At the r²SCAN level, the (11-20) surface of ordered Cd0.25Hg0.75S0.5Te0.5 in #160 (10.9 Å thin film) shows a mean nearest-neighbor separation of 2.627 angstrom, a slab thickness between the outermost nuclei of 9.922 angstrom and a shortest interatomic distance of 2.479 angstrom.

According to r²SCAN, the (010) surface of Pb2SSe in Fmmm (15.0 Å film) has a mean nearest-neighbor separation of 2.890 angstrom, a slab thickness between the outermost nuclei of 12.14 angstrom and a shortest interatomic distance of 2.786 angstrom.

At the PBEsol level, a (110) film of TiRu (about 9 Å thick, with Ta for the outermost Ti) shows a mean nearest-neighbor separation of 2.590 angstrom, a thickness between the outermost atoms of 6.684 angstrom and a substituent–host nearest-neighbor distance in the film of 2.647 angstrom.

At the r²SCAN level, the (11-20) surface of MnCu3Al6 in P3m1 (8.2 Å film) shows a mean nearest-neighbor separation of 2.473 angstrom, a slab thickness between the outermost nuclei of 6.600 angstrom and a shortest interatomic distance of 2.434 angstrom.

According to HSE06, the (010) surface of MgHgZnS3 in Imm2 (6.0 Å film) has a mean nearest-neighbor separation of 2.387 angstrom, a slab thickness between the outermost nuclei of 4.359 angstrom and a shortest interatomic distance of 2.299 angstrom.

At the r²SCAN level, the (100) surface of Nb2PdSi2 in #127 (9.6 Å thin film) shows a mean nearest-neighbor separation of 2.467 angstrom, a slab thickness between the outermost nuclei of 8.249 angstrom and a shortest interatomic distance of 2.326 angstrom.

At the HSE06 level, the (100) surface of YAgS2 in #10 (13.0 Å thin film) shows a mean nearest-neighbor separation of 2.563 angstrom, a slab thickness between the outermost nuclei of 11.44 angstrom and a shortest interatomic distance of 2.487 angstrom.

At the r²SCAN level, the (001) surface of A15 Fe in Pm-3n (9.4 Å film) shows a mean nearest-neighbor separation of 2.332 angstrom, a slab thickness between the outermost nuclei of 9.177 angstrom and a shortest interatomic distance of 2.254 angstrom.

At the PBEsol level, a (10-11) slab of Pt2PdIn4 (about 7 Å thick, orientation given in the ordered crystal's axes, with aluminum in place of the outermost indium) shows a mean nearest-neighbor separation of 2.562 angstrom, a thickness between the outermost atoms of 4.343 angstrom and a substituent–host nearest-neighbor distance in the film of 2.497 angstrom.

According to r²SCAN, the (100) surface of HfNbSn in I4/mmm (6.0 Å film) has a mean nearest-neighbor separation of 2.861 angstrom, a slab thickness between the outermost nuclei of 4.367 angstrom and a shortest interatomic distance of 2.678 angstrom.

According to r²SCAN, the (001) surface of LaNiCu2 in #2 (12.0 Å thin film) has a mean nearest-neighbor separation of 2.531 angstrom, a slab thickness between the outermost nuclei of 9.915 angstrom and a shortest interatomic distance of 2.388 angstrom.

According to r²SCAN, the (100) surface of TaIr2Ga in #139 (6.0 Å thin film) has a mean nearest-neighbor separation of 2.675 angstrom, a slab thickness between the outermost nuclei of 4.467 angstrom and a shortest interatomic distance of 2.639 angstrom.

At the r²SCAN level, the (110) surface of Ru2CoNi2Al5 in P4/mmm (8.3 Å film) shows a mean nearest-neighbor separation of 2.462 angstrom, a slab thickness between the outermost nuclei of 6.385 angstrom and a shortest interatomic distance of 2.379 angstrom.

At the r²SCAN level, the (110) surface of Ti3Co2 in #123 (6.2 Å thin film) (remark: doubtful) shows a mean nearest-neighbor separation of 2.510 angstrom, a slab thickness between the outermost nuclei of 4.361 angstrom and a shortest interatomic distance of 2.408 angstrom.

According to r²SCAN, the (101) surface of AuCu8 in I4/mmm (9.9 Å film) has a mean nearest-neighbor separation of 2.457 angstrom, a slab thickness between the outermost nuclei of 8.464 angstrom and a shortest interatomic distance of 2.400 angstrom.

At the PBEsol level, the (11-20) surface of PtNiO2 in R-3m (8.5 Å film) (remark: not the ground state) shows a mean nearest-neighbor separation of 1.916 angstrom, a slab thickness between the outermost nuclei of 7.122 angstrom and a shortest interatomic distance of 1.879 angstrom.

According to r²SCAN, the (110) surface of BaVS3 in C2221 (17.2 Å film) has a mean nearest-neighbor separation of 2.429 angstrom, a slab thickness between the outermost nuclei of 16.52 angstrom and a shortest interatomic distance of 2.109 angstrom.

At the HSE06 level, the (001) surface of Pb2SO4F2 in #15 (8.2 Å thin film) shows a mean nearest-neighbor separation of 1.870 angstrom, a slab thickness between the outermost nuclei of 6.455 angstrom and a shortest interatomic distance of 1.470 angstrom.

According to r²SCAN, the (101) surface of NiAuIn4 in #123 (14.6 Å thin film) has a mean nearest-neighbor separation of 2.686 angstrom, a slab thickness between the outermost nuclei of 12.92 angstrom and a shortest interatomic distance of 2.623 angstrom.

According to PBEsol, a (10-10) film of Ti3Ni3GeSi2 (about 10 Å thick (on the ordered crystal's own axes), with Pb for the outermost Si) has a mean nearest-neighbor separation of 2.427 angstrom, a thickness between the outermost atoms of 10.24 angstrom and a substituent–host nearest-neighbor distance in the film of 2.636 angstrom.

According to r²SCAN+D3(BJ), a sheet of InSiS3 in C2/m (2 layers) has a mean nearest-neighbor separation of 2.215 angstrom, a thickness between the outermost atoms of 19.10 angstrom and a mean interlayer distance of 10.48 angstrom.

According to r²SCAN, the (110) surface of TiTa2 in #139 (11.6 Å thin film) has a mean nearest-neighbor separation of 2.747 angstrom, a slab thickness between the outermost nuclei of 9.203 angstrom and a shortest interatomic distance of 2.712 angstrom.

According to HSE06, the (010) surface of ordered In0.6Al0.4P in #8 (8.1 Å thin film) has a mean nearest-neighbor separation of 2.400 angstrom, a slab thickness between the outermost nuclei of 6.637 angstrom and a shortest interatomic distance of 2.322 angstrom.

According to r²SCAN, the (110) surface of Ca2Mg3Y in P4/mmm (10.8 Å film) has a mean nearest-neighbor separation of 3.283 angstrom, a slab thickness between the outermost nuclei of 8.515 angstrom and a shortest interatomic distance of 3.155 angstrom.

At the r²SCAN level, the (11-20) surface of YPd2Sb in #194 (11.3 Å thin film) shows a mean nearest-neighbor separation of 2.755 angstrom, a slab thickness between the outermost nuclei of 9.314 angstrom and a shortest interatomic distance of 2.637 angstrom.

According to r²SCAN, the (111) surface of Ag3ZnIn8 in #221 (3.8 Å thin film) has a mean nearest-neighbor separation of 2.766 angstrom, a slab thickness between the outermost nuclei of 1.455 angstrom and a shortest interatomic distance of 2.754 angstrom.

According to r²SCAN, the (010) surface of Mg5VRh6 in #65 (6.5 Å thin film) has a mean nearest-neighbor separation of 2.552 angstrom, a slab thickness between the outermost nuclei of 4.755 angstrom and a shortest interatomic distance of 2.434 angstrom.

According to r²SCAN, the (10-10) surface of La6In2Sb in P-62m (7.5 Å film) has a mean nearest-neighbor separation of 3.262 angstrom, a slab thickness between the outermost nuclei of 5.588 angstrom and a shortest interatomic distance of 3.194 angstrom.

According to r²SCAN+D3(BJ), a sheet of CaThI6 in C2/m (3 layers) has a mean nearest-neighbor separation of 3.073 angstrom, a thickness between the outermost atoms of 17.25 angstrom and a mean interlayer distance of 6.463 angstrom.

At the r²SCAN level, the (001) surface of TaCu in #129 (15.1 Å thin film) shows a mean nearest-neighbor separation of 2.603 angstrom, a slab thickness between the outermost nuclei of 12.78 angstrom and a shortest interatomic distance of 2.481 angstrom.

At the HSE06 level, the (100) surface of In2PAs in Pmn21 (8.5 Å film) shows a mean nearest-neighbor separation of 2.563 angstrom, a slab thickness between the outermost nuclei of 7.077 angstrom and a shortest interatomic distance of 2.516 angstrom.

According to r²SCAN, the (110) surface of LaYRhCu in #216 (7.4 Å thin film) has a mean nearest-neighbor separation of 2.902 angstrom, a slab thickness between the outermost nuclei of 5.292 angstrom and a shortest interatomic distance of 2.699 angstrom.